First-principles data

Crystal  Symmetry  Method  Largest spin moment on one atom [μB]
LiAg2VO4  Pmn21, no. 31  r2SCAN meta-GGA  0.000